{"compound": "h-boron nitride", "system": "pair made of oxygen replacing nitrogen and oxygen replacing nitrogen, at the measured lattice, charge 0, C1 symmetry, atom: the defect's O with the shorter distance to its nearest B, with 2 B as neighbours", "method": "r2SCAN meta-GGA", "angle between two O–B bonds at the central oxygen atom [deg]": 113}